Task: estimate the transition-state theory on rev-vdW-DF2//r2SCAN+rVV10 result for tricarbonyl(trimethylenemethane)ruthenium adsorbed on a full inhibitor layer of (dimethylamino)trimethylsilane (bound by SiMe3(NMe2) + H* → SiC3H9* + C2H7N; 2.8 per nm²), less one molecule per cell, on Cu₂O(100) model of the Cu native oxide, with 5.6 bridging OH sites per nm² (10 Pa gas pressure, 1.43 nm² cell) (remark: not checked against measurements; with estimated vibrations).
Answer: log10 of the equilibrium fractional coverage by the intact molecule, ignoring reactions (250 °C) -8.9

Task: estimate the non-spin-polarized r2SCAN+rVV10//rev-vdW-DF2 result for the reaction Al(MeCp)(CH3)2* → Al(CH3)2* + (MeCp)* on Al3Sc(111) (remark: the same calculation in rev-vdW-DF2 missed its lab check; these minima needn't be the lowest).
Answer: forward barrier from the local minimum just before the transition state 0.075 eV and reverse barrier from the local minimum just after the transition state 0.876 eV

Q: What does r2SCAN+rVV10 give for wurtzite-structure Al₀.₈₃Sc₀.₁₇N with 8.33% of its cation sites occupied by Y (stress-free, Al₃₆Sc₈Y₄N₄₈ SQS supercell, one configuration, monodomain) (remark: not checked against measurements)?
A: The piezoelectric constant e33 is 2.16 C/m², the piezoelectric constant e31 is -0.73 C/m², the piezoelectric constant e15 is -0.32 C/m² and the piezoelectric constant e31,f of a clamped film is -1.82 C/m².

Q: What does PBE0-D3(BJ)//ωB97X-D3(BJ) give for the reactant complex of the gas-phase oxidative addition Ni(PF3)3 + H2O → NiH(OH)(PF3)3 (singlet) (remark: not checked against measurements)?
A: The enthalpy at 298 K relative to the separated reactants is -45.4 kJ/mol.

Task: estimate the r2SCAN+rVV10 result for the etch step (*O)SiF3 + H2(g) → *OH + SiHF3(g) (H2 breaking the last Si-O back bond; once the site has reacted with 2 HF) on OH-terminated amorphous SiO₂ (4.1 OH nm⁻²) (Si site, reactant r(Si-F) = 1.56, 1.57, 1.57 Å and r(Si-O) = 1.60 Å, rupture of the 1.60 Å bond, A_cell = 1.45 nm²) (remark: one patch of a glass that a learned potential made; one site of one small amorphous model; the surface is metastable, as it has a lower form).
Answer: Si-H distance at the transition state (a bond that the reaction forms) 1.63 Å, O-H distance at the transition state (a bond that the reaction forms) 1.17 Å, H-H distance at the transition state (a bond that the reaction breaks) 1.10 Å, Si-O distance at the transition state (a bond that the reaction breaks) 1.79 Å and lower bound on the transition state's imaginary frequency 1249 cm-1

Q: What does PBE0-D3(BJ)//ωB97X-D3(BJ) give for the gas-phase dissociative electron attachment e⁻ + Ir(Me-amd)(CO)2 → Ir(CO)2⁻ + Me-amd (Me-amd: N,N'-dimethylacetamidinato) (remark: not checked against measurements)?
A: The thermochemical threshold energy at 0 K is 2.29 eV.

Task: estimate the r2SCAN ΔSCF on r2SCAN+rVV10 geometries result for an O atom (bonded to H and C, and to Hf of the surface; donating an H bond to F) of intact adsorbed EtOH on fluorinated monoclinic HfO2(-111), with 18.3 F per nm² (coverage 0.76 per nm²) (remark: its lab check passed, but had no case like this; the surface is metastable, as it has a lower form; a bond of the surface opens).
Answer: core-level O 1s binding energy (from the vacuum level of the adsorbate-free surface, calibrated to one measured line) 539.78 eV, core-level O 1s binding-energy shift (relative to the substrate's own line) 1.94 eV, initial-state part of the O 1s shift (relative to the substrate's own line) 0.61 eV and final-state (screening) part of the O 1s shift (relative to the substrate's own line) 1.33 eV

Q: What does HSE06 on r2SCAN geometries give for a metal with a share of the trapped electrons at an O vacancy (charge 0) in amorphous InZnO_x (In/Zn = 1/5) (remark: such values missed their lab check, which had only other elements; a learned potential made the glass; some sites may ionize in a larger cell)?
A: The size of the quadrupole coupling C_Q of ¹¹⁵In (mean over 5 sites where that is In) is 183 MHz, the size of the quadrupole coupling C_Q of ¹¹⁵In (lowest of 5 sites where that is In) is 97 MHz, the size of the quadrupole coupling C_Q of ¹¹⁵In (highest of 5 sites where that is In) is 314 MHz and the scatter (1σ) of the size of the quadrupole coupling C_Q of ¹¹⁵In (over 5 sites where that is In) is 88 MHz.

Q: What does r2SCAN+rVV10 give for V_O near the a-HfO₂/a-In₂O₃ interface (1.0 Å into the amorphous HfO2 from interface 1, total charge 0, reaction: the O vacancy + H2 → 2 H on its cations) (remark: one path at one site in one model; an end point may not be fully relaxed; may include a change elsewhere in the stack; more than one step, with one saddle converged; the path dips below its end; not checked against measurements)?
A: The reverse barrier is 1.28 eV.

Q: What does HSE06 give for an adatom of Si on free-standing monolayer 2H-WSe2 (remark: such sites, shapes and spins missed their lab check)?
A: The height of the Si atom above the sheet's outer atomic plane (charge +1) is 1.78 Å, the Bader charge of the Si atom (charge +1) is 0.69 e, the net spin moment (charge 0) is 2 μB, the distance from the Si atom to its nearest neighbour, Se (charge 0) is 2.38 Å, the height of the Si atom above the sheet's outer atomic plane (charge 0) is 2.35 Å and the Bader charge of the Si atom (charge 0) is 0.23 e.

Q: What does r2SCAN on HSE06 geometries give for Si on Zr's site in monoclinic ZrO2 (P21/c) (charge +1, spin 1/2, about C1 symmetry, nucleus: Zr with 7 O at 2.08 to 2.19 Å, 2.08 Å from the atom with the most spin)?
A: The quadrupole coupling eQVzz/h of ⁹¹Zr is -38.4 MHz and the net spin on the atom (in its Voronoi cell) is -0.020 electrons.

Task: estimate the r²SCAN result for Pd₄Zr₃ (R3̄) (DFT-r2SCAN optimised crystal structure).
Answer: mean Fermi velocity 3.21 ×10⁵ m/s